Simulation summary

We ran SevenNet-l3i5+D3(BJ) (machine-learned potential) on Mg3ZnSn2Si2O12 in P1 and found that its formation energy is -2.3 eV per atom.
When CdIn4Pd in P4/mmm is calculated with HSE06 (remark: doubtful: it includes the strain energy of another functional's geometry), the formation energy is -0.2 eV per atom.
We ran LDA on Ga3Pt4Y2Zn in P-4m2 and found that its formation energy is -0.9 eV per atom.
We ran r2SCAN on FrK2NbO4 in I-42m and found that its formation energy is -2.4 eV per atom.